Computed values

## UCrYO₆ in P3̄1c, trigonal
r²SCAN+U shifted to the HSE06 gap results
lowest photon energy with direct absorption coefficient α_dir ≥ 1 μm⁻¹: 3.48 eV
calculated onset–gap separation (E_onset − E_gap): 0.21 eV
lowest photon energy with direct absorption coefficient α_dir ≥ 10 μm⁻¹: 4.04 eV
589 nm absorption coefficient due to k-conserving transitions: 0.00 per μm
ideal solar conversion efficiency of a 0.5 micron thick PV cell without phonon-assisted absorption: 1.1 %

## Sr4PbCeO8 in P2/m
r²SCAN shifted to the HSE06 gap results
lowest photon energy with direct absorption coefficient α_dir ≥ 1 μm⁻¹: 3.30 eV
calculated onset–gap separation (E_onset − E_gap): 0.24 eV
lowest photon energy with direct absorption coefficient α_dir ≥ 10 μm⁻¹: 3.92 eV
589 nm absorption coefficient due to k-conserving transitions: 0.00 per μm
ideal solar conversion efficiency of a 0.5 micron thick PV cell without phonon-assisted absorption: 1.7 %

## InPS4 in I-4
r²SCAN shifted to the HSE06 gap results
lowest photon energy with direct absorption coefficient α_dir ≥ 1 μm⁻¹: 3.64 eV
calculated onset–gap separation (E_onset − E_gap): 0.15 eV
lowest photon energy with direct absorption coefficient α_dir ≥ 10 μm⁻¹: 4.05 eV
589 nm absorption coefficient due to k-conserving transitions: 0.00 per μm
ideal solar conversion efficiency of a 0.5 micron thick PV cell without phonon-assisted absorption: 0.7 %

## TlIn(CO3)2 in C2/c
r²SCAN shifted to the HSE06 gap results
lowest photon energy with direct absorption coefficient α_dir ≥ 1 μm⁻¹: 5.56 eV
calculated onset–gap separation (E_onset − E_gap): 0.19 eV
lowest photon energy with direct absorption coefficient α_dir ≥ 10 μm⁻¹: 5.68 eV
589 nm absorption coefficient due to k-conserving transitions: 0.00 per μm
ideal solar conversion efficiency of a 0.5 micron thick PV cell without phonon-assisted absorption: 0.0 %

## CoAlPaO6 in P312
r²SCAN+U shifted to the HSE06 gap results
lowest photon energy with direct absorption coefficient α_dir ≥ 1 μm⁻¹: 2.90 eV
calculated onset–gap separation (E_onset − E_gap): 0.07 eV
lowest photon energy with direct absorption coefficient α_dir ≥ 10 μm⁻¹: 3.20 eV
589 nm absorption coefficient due to k-conserving transitions: 0.00 per μm
ideal solar conversion efficiency of a 0.5 micron thick PV cell without phonon-assisted absorption: 5.5 %

## rubidium beryllium phosphate in Pna2₁, orthorhombic
r²SCAN shifted to the HSE06 gap results
lowest photon energy with direct absorption coefficient α_dir ≥ 1 μm⁻¹: 8.39 eV
calculated onset–gap separation (E_onset − E_gap): 1.32 eV
lowest photon energy with direct absorption coefficient α_dir ≥ 10 μm⁻¹: 9.08 eV
589 nm absorption coefficient due to k-conserving transitions: 0.00 per μm
ideal solar conversion efficiency of a 0.5 micron thick PV cell without phonon-assisted absorption: 0.0 %

## CoLa₂RbO₅ in P4/mbm, tetragonal
r²SCAN+U shifted to the HSE06 gap results
lowest photon energy with direct absorption coefficient α_dir ≥ 1 μm⁻¹: 3.26 eV
calculated onset–gap separation (E_onset − E_gap): 0.10 eV
lowest photon energy with direct absorption coefficient α_dir ≥ 10 μm⁻¹: 3.40 eV
589 nm absorption coefficient due to k-conserving transitions: 0.00 per μm
ideal solar conversion efficiency of a 0.5 micron thick PV cell without phonon-assisted absorption: 2.5 %

## Dy-BTC (C₉H₃DyO₆)
r²SCAN+rVV10 shifted to the HSE06 gap results
remark: 4f levels left out
lowest photon energy with direct absorption coefficient α_dir ≥ 1 μm⁻¹: 4.93 eV
calculated onset–gap separation (E_onset − E_gap): 0.00 eV
lowest photon energy with direct absorption coefficient α_dir ≥ 10 μm⁻¹: 4.98 eV
589 nm absorption coefficient due to k-conserving transitions: 0.00 per μm
ideal solar conversion efficiency of a 0.5 micron thick PV cell without phonon-assisted absorption: 0.0 %